an unsaturated bond on a Ga atom bonded to three N atoms, close to the interface of SiO2 on the polar faces of Al0.25Ga0.75N (0.6 Å into the Al0.25Ga0.75N from interface 1, the metal face, (0001), of Al0.25Ga0.75N against SiO2, total charge +1, reaction: Ga-H + H on an anion → bare Ga + H2) was studied in HSE06 (remark: one path at one site in one model; the reactants have a lower arrangement; not checked against measurements), where its E(initial) − E(neutral DB) − E(H2, gas) − E(hole at Al0.25Ga0.75N VBM) equals -3.35 eV.